formula, system, method, remark, Ir 4f7/2 core-level binding energy relative to EF (calibrated against one experimental peak) [eV], Ir 4f7/2 core-level shift with respect to the substrate line [eV]
uncovered (111) face of iridium, "surface Ir atom (bonded to 9 Ir, and to S of the adsorbate; 0.1 Å above the adsorbate-free surface's top heavy atom) beside intact adsorbed H2S, surface coverage 0.98 nm⁻²", RPBE ΔSCF on r²SCAN+rVV10 geometries, "at best metastable, as a reacted form is lower", 60.68, -0.13